PBEsol on r2SCAN+rVV10 geometries run on unsupported (100) nanosheet comprising 8 cationic layers of t-HfO₂ (P42/nmc), 1 adsorbed NH₃ per face per 37 Å² surface unit cell, indices based on a 3.6 × 3.6 × 5.2 Å unit cell (remark: not checked against measurements; it may have no barrier to the lower form; rough, as the bare film leaves this phase; only metastable) finished: energy change from the bare film (per NH3 taken up, negative if favorable) = -0.700 eV
transition-state theory with Eckart tunneling on PBE0-D3(BJ)//ωB97X-D3(BJ) run on gas-phase silylation Ta((CH3)3CN)(N(CH3)2)3 + Si2H6 → Ta((CH3)3CN)(N(CH3)2)2(SiH3) + SiH3N(CH3)2 (remark: not checked against measurements) finished: log10 of the rate constant in cm³ molecule⁻¹ s⁻¹ (100 °C, high-pressure limit) = -23.3, log10 of the rate constant in cm³ molecule⁻¹ s⁻¹ (200 °C, high-pressure limit) = -21.8, log10 of the rate constant in cm³ molecule⁻¹ s⁻¹ (300 °C, high-pressure limit) = -20.7, log10 of the rate constant in cm³ molecule⁻¹ s⁻¹ (400 °C, high-pressure limit) = -20.0
PBE0-D3(BJ) run on gaseous Nb(NtBu)(NH2)3 finished: shortest Nb-N distance (centre to ligand) = 1.743 Å, longest Nb-N distance (centre to ligand) = 1.997 Å, intrinsic atomic orbital charge on the central Nb = 1.44 e, Bader charge on the central Nb = 2.47 e
PBE0-D3(BJ)//ωB97X-D3(BJ) run on gas-phase dissociative ionization e⁻ + AcOtBu → (CH3)3COCO + CH3⁺ + 2 e⁻, parent molecule: tert-butyl acetate finished: thermochemical threshold energy at 0 K = 13.84 eV
DFT (r2SCAN) run on Si (elemental silicon) in Fd3̄m, no. 227, uniaxial tension along [100] superimposed on a constant hydrostatic tensile stress of 2 GPa, other stress components relaxed, stress and strain relative to the hydrostatic state finished: strain enthalpy (at 30% tensile strain) = 665.4 meV/atom, strain enthalpy (at 32.5% tensile strain) = 747.6 meV/atom
harmonic transition-state theory on optB88-vdW//rev-vdW-DF2 run on the reaction HI* → H* + I* on N/Ti-terminated TiN(100) (remark: the same calculation in rev-vdW-DF2 missed its lab check on barriers; the saddle is mainly another motion than the bond's breaking) finished: log10 of the backward rate constant in s⁻¹ (300 °C, per site at unit coverages) = 1.7, log10 of the reaction probability per collision from the gas (300 °C) = 0.0
optB88-vdW//r2SCAN+rVV10 run on amorphous Al₂O₃ surface with an OH density of 7.2 nm⁻², H2 adsorbed on a full inhibitor layer of (diethylamino)trimethylsilane (bound by SiMe3(NEt2) + H* → SiC3H9* + C4H11N; 2.7 per nm²), surface cell area 1.11 nm² (remark: r2SCAN+rVV10 missed its lab check on layers' densities and losses; one patch of a glass that a learned potential made; the slab has a lower form) finished: molecular adsorption energy (negative if bound) = -0.08 eV
transition-state theory on r2SCAN+rVV10 with PBEsol's prefactor run on one adsorbed Cu atom at a B-type step (triangular microfacet) of Cu(111) with an alternating Cu–Mn step edge (remark: this method missed its lab check on barriers; the added element's arrangement is assumed) finished: rate per path of hopping along the step's foot (25 °C) = 1000 s⁻¹, rate per path of hopping along the step's foot (100 °C) = 80000 s⁻¹, rate per path of hopping along the step's foot (250 °C) = 1.1e+07 s⁻¹, rate per path of hopping along the step's foot (400 °C) = 1.8e+08 s⁻¹
DFT (r2SCAN) run on polar orthorhombic (Pca21) ZrO₂ with Ba on 3.12% of the cation sites and compensating vacancies on 1.56% of the O sites, one Zr₃₁BaO₆₃ quasi-random supercell as a single-domain (111) film, equibiaxial strain of 0%, Voigt axes set with 1 on the long axis and 3 on the polarization vector counted from the fluorite structure (remark: not checked against measurements) finished: elastic constant C11 = 335 GPa, elastic constant C22 = 350 GPa, elastic constant C33 = 356 GPa, elastic constant C23 = 116 GPa, elastic constant C13 = 98 GPa, elastic constant C12 = 124 GPa
PBE0-D3(BJ) on r2SCAN+rVV10 geometries run on amorphous-phase Ta₂O₅, reaction Ta-O + H2 → Ta-H + H-O of one molecule with one Ta-O bond, one bond chosen as representative, 2.02 Å long, coordination 6 O at the attacked Ta and 2 Ta at the leaving O, angle at that O 167° (remark: a learned potential made the glass) finished: theoretical gap of the cell at Γ (before the molecule comes) = 5.48 eV, theoretical gap of the cell at Γ (with the molecule beside it, before it reacts) = 5.47 eV
transition-state theory on rev-vdW-DF2//r2SCAN+rVV10 run on amorphous SiO₂ surface with an OH density of 4.1 nm⁻², reaction O-H* + MoCp2H2 → O-MoH(C5H5)2* + H2 (MoCp2H2 = bis(cyclopentadienyl)dihydridomolybdenum) at a full inhibitor layer of (dimethylamino)trimethylsilane (bound by SiMe3(NMe2) + H* → SiC3H9* + C2H7N; 2.8 per nm²), less one molecule per cell,, in-plane cell area 1.45 nm², pressure of the gas 10 Pa (remark: not checked against measurements; a spectator ligand has slipped on or left its metal; one patch of a glass that a learned potential made; the slab has a lower form; with estimated vibrations) finished: log10 of the net rate per site in s⁻¹, ignoring competing reactions (150 °C) = -22.2, log10 of the net rate per site in s⁻¹, ignoring competing reactions (250 °C) = -18.1, log10 of the net rate per site in s⁻¹, ignoring competing reactions (350 °C) = -15.2
rev-vdW-DF2 run on one molybdenum atom on an unsupported, defect-free monolayer of 1H-NbS₂ (remark: the same calculation in r2SCAN+rVV10 missed its lab check) finished: binding energy (at its deepest site, against the free atom, positive if bound) = 5.71 eV, energy relative to the free atom (at the transition state for passing through) = -3.46 eV, energy relative to bulk Mo (at its deepest site) = 1.06 eV, energy relative to bulk Mo (at the transition state for passing through) = 3.30 eV
LAK on r2SCAN geometries run on amorphous InGaZnO4 of low density (5.53 g/cm³), O atom (bonded to 1 In, 1 Ga and 1 Zn; 2.83 Å from the defect) (the lower in coupling of 2 such) at an O vacancy holding two H (charge 0; as two H on metals; the missing O was bonded to 3 In and 1 Ga; nearest metals Ga at 1.9 Å, In at 2.3 Å, In at 2.4 Å, In at 2.8 Å and In at 3.6 Å) (remark: such values missed their lab check; a learned potential made the glass; includes a lasting rearrangement of the glass; the sign means little, as η is near 1) finished: quadrupole coupling C_Q of ¹⁷O = -4.55 MHz
HSE06 at r2SCAN's lattice run on 4H-carborundum in P6₃mc, no. 186, As–Mg complex (AsSi–MgSi), 4H polytype, charge +1, Cs symmetry, local vibrational mode: the highest of 4, mostly of atoms other than the defect's Mg, in a phonon gap (remark: its lab check passed, but had no case like this) finished: harmonic wavenumber = 702 cm-1
r2SCAN+rVV10 run on hexagonal wurtzite AlN(0001) slab between the N-terminated (111) surfaces of two NbN electrodes shorted together, 8 cation layers thick, rock-salt NbN strained to match the film, abrupt interfaces, single domain (remark: this method missed its lab check; an electrode reconstructed; includes any change in the interface's bonding) finished: change in the electron barrier on polarization switching (pointing away from the electrode minus toward it) = 1.01 eV, change in the electron barrier on polarization switching (pointing away from the electrode minus toward it, scaled to a thick film) = 1.05 eV, effective screening length = 0.034 Å
r2SCAN+rVV10 on rescaled rev-vdW-DF2 geometries run on substitutional titanium impurity on a host site 2.3 Å below the stepped (321) face of molybdenum (remark: the same calculation in rev-vdW-DF2 missed its lab check on pure metals) finished: substitution energy (Ti taken from solid Ti, Mo returned to solid Mo) = -0.96 eV, segregation energy (from the like site 4.0 Å deep, negative if this site is favored) = -0.10 eV
harmonic transition-state theory on r2SCAN+rVV10//rev-vdW-DF2 run on the reaction CH3N(C)CH2CH2N* → CH3NCH2CH2N* + C* on Al/Ni-terminated NiAl(110) (remark: the same calculation in rev-vdW-DF2 missed its lab check on barriers) finished: log10 of the forward rate constant in s⁻¹ (200 °C) = 0.0, log10 of the forward rate constant in s⁻¹ (300 °C) = 2.2, log10 of the forward rate constant in s⁻¹ (400 °C) = 3.8, log10 of the backward rate constant in s⁻¹ (300 °C, per site at unit coverages) = 2.3
harmonic transition-state theory on rev-vdW-DF2 run on the reaction CH3CH2C* → CH3CHC* + H* on Si-terminated Mo3Si(110) (remark: this method missed its lab check on barriers) finished: log10 of the forward rate constant in s⁻¹ (200 °C) = 8.3, log10 of the forward rate constant in s⁻¹ (300 °C) = 9.0, log10 of the forward rate constant in s⁻¹ (400 °C) = 9.5, log10 of the backward rate constant in s⁻¹ (300 °C, per site at unit coverages) = 10.6
RPBE//rev-vdW-DF2 run on reaction MeCpH* → (MeCp)* + H* on Sc/Si-terminated ScSi(010) (axes c < a < b), MeCpH: 1-methylcyclopentadiene (remark: not checked against measurements) finished: reaction energy (each species adsorbed separately) = -1.17 eV
HSE06 on r2SCAN+rVV10 geometries run on scandium-doped wurtzite GaN (25% of cation sites), (0001) film, biaxial strain ε = 0%, one Ga₃₆Sc₁₂N₄₈ quasirandom cell, lowest-lying unconstrained +P to −P path found, 48 f.u. (remark: not checked against measurements) finished: switching barrier = 90.1 meV per formula unit
rev-vdW-DF2//r2SCAN+rVV10 run on Y₂O₃ (bulk) in Ia-3, etch reaction 1/2 Y2O3(s) + 3 H(Me2amd)(g) → Y(Me2amd)3(g) + 1.5 H2O(g) (Me2amd = N,N'-dimethylacetamidinate) (remark: only r2SCAN+rVV10 has a lab check's verdict) finished: overall reaction energy per atom removed = 2.04 eV
optB88-vdW//rev-vdW-DF2 run on CH₃C(O)NCH₂/Rh(111) adsorption system (remark: the same calculation in rev-vdW-DF2 missed its lab check) finished: adsorption energy (negative if bound) = -2.43 eV, formation energy (against CH4(g), NH3(g), H2O(g) and H2(g)) = 2.40 eV
rev-vdW-DF2 run on Ru(PF₃)₅* on I-precovered Ru(0001), 2.5 I nm⁻², supercell area of 1.59 nm² (remark: this method missed its lab check on clean surfaces; the layer has a lower arrangement that the search missed; the search may have missed a lower arrangement of the layer) finished: adsorption energy (negative if bound) = -0.68 eV, change in adsorption energy from the clean surface (positive if weaker) = -0.17 eV
ωB97M-V//PBE0-D3(BJ) run on gas-phase reaction B(SiCl3)Cl2 → BCl2 + SiCl3 (remark: not checked against measurements) finished: bond dissociation enthalpy at 298 K = 370.8 kJ/mol, Gibbs energy of reaction at 298 K and 1 bar = 322 kJ/mol, Gibbs energy of reaction at 500 K and 1 bar = 287 kJ/mol, Gibbs energy of reaction at 700 K and 1 bar = 252 kJ/mol
optB88-vdW//rev-vdW-DF2 run on surface reaction CH₃C(O)O* + O* ⟶ CH₂C(O)O* + OH* on the Ir(211) slab (remark: not checked against measurements) finished: reaction energy (each species adsorbed separately) = 0.59 eV
PBE0-D3(BJ)//ωB97X-D3(BJ) run on the gas-phase abstraction MoI4 + H → MoI3 + HI (remark: the same calculation in ωB97M-V missed its lab check on transition metals' reaction enthalpies) finished: reaction enthalpy at 298 K = -65.2 kJ/mol
r2SCAN+rVV10 run on ZrO₂:Sr (3.12 cat%) in the monoclinic P21/c phase with compensating V_O on 1.56% of sites, lattice-matched to the polar phase's (001) plane under -1% biaxial strain, own minimum-energy orientation, cation disorder from a single Zr₃₁SrO₆₃ SQS (remark: not checked against measurements) finished: shortest edge of the pseudocubic cell = 5.015 Å, middle edge of the pseudocubic cell = 5.229 Å, longest edge of the pseudocubic cell = 5.330 Å
DFT (r2SCAN) run on Si on W sites at the (211) twin boundary in C11b WSi₂, minimum-energy site, area per antisite 0.85 nm² finished: shortest Si-Si distance from the antisite atom = 2.32 Å, shortest Si-W distance from the antisite atom = 2.78 Å, Bader charge of the Si antisite atom = 0.04 e, Voronoi volume of the Si antisite atom = 15.4 Å³
ωB97M-V//ωB97X-D3(BJ) run on gas-phase dissociation Sn(tBu)(NMe2)3⁺ → Sn(tBu)(NMe2)2 + NMe2⁺ (remark: not checked against measurements; a ground state's spin is unsure; the ion is taken intact, though it has a lower isomer) finished: dissociation energy at 0 K = 4.42 eV
DFT (PBEsol) run on CoSi in P213, randomly placed Co atoms on Si sites, 6.2 per 100 lattice sites, or 12% of the Si sites, begun with parallel moments finished: density = 7.14 g/cm³, volume change from the perfect crystal with as many sites (uncertain by 0.5 points or more) = 0.1 %
CCSD(T)//ωB97X-D3(BJ) run on gas-phase dissociation SiCl2(OEt) → SiCl(OEt) + Cl (remark: not checked against measurements) finished: bond dissociation energy at 0 K = 2.63 eV
rev-vdW-DF2//r2SCAN+rVV10 run on amorphous TiO2 with 4.1 OH per nm², H2 adsorbed on a full inhibitor layer of acetylacetone (enol) (bound by Hacac + OH* → C5H7O2* + H2O; 2.0 per nm²), 1.46 nm² cell (remark: r2SCAN+rVV10 missed its lab check on layers' densities and losses; one patch of a glass that a learned potential made) finished: molecular adsorption energy (negative if bound) = -0.12 eV